Computed values

We ran r²SCAN+rVV10 on the reaction N2H4(g) → N2H3* + H* (dissociative adsorption; N2H3 goes to the Ga atom and H to the N atom) at two bonded surface atoms (bare Ga and bare N) on clean (11-20) GaN (simulation box cross-sectional area: 1.14 nm2) and found that its N-Ga distance at the transition state (a bond that the reaction forms) is 1.97 Å, its H-N distance at the transition state (a bond that the reaction forms) is 1.28 Å, its N-H distance at the transition state (a bond that the reaction breaks) is 1.39 Å and its lower bound on the transition state's imaginary frequency is 1363 cm-1. When the reaction NH3(g) → NH2* + H* (dissociative adsorption; NH2 goes to the Ga atom and H to the N atom) at two bonded surface atoms (bare Ga and bare N) on clean Al0.5Ga0.5N(10-10) (1.27 nm² cell) is calculated with r²SCAN+rVV10 (remark: one random arrangement of the alloy), the N-Ga distance at the transition state (a bond that the reaction forms) is 1.97 Å, the H-N distance at the transition state (a bond that the reaction forms) is 1.40 Å, the N-H distance at the transition state (a bond that the reaction breaks) is 1.27 Å and the lower bound on the transition state's imaginary frequency is 1382 cm-1.